| Formula | Space group | Method | Result |
|---|---|---|---|
| La$_{4}$RuPd$_{3}$ | #25 | DFT (r2SCAN) | number of electrons in occupied 5d states per La atom 2.1; normalized first moment of the occupied La 5d projected density of states about E$_{F}$ -2.14 eV; number of electrons in occupied 4f states per La atom 0.2; normalized first moment of the occupied La 4f projected density of states about E$_{F}$ -1.97 eV; number of electrons in occupied 4d states per Ru atom 7.4; normalized first moment of the occupied Ru 4d projected density of states about E$_{F}$ -1.74 eV |
| Nd$_{2}$Re$_{3}$Si$_{5}$ | #128 | DFT (r2SCAN) | CIELAB lightness 71; color coordinate a* 0.00; colour coordinate b* 2; CIELAB chroma C* 2 |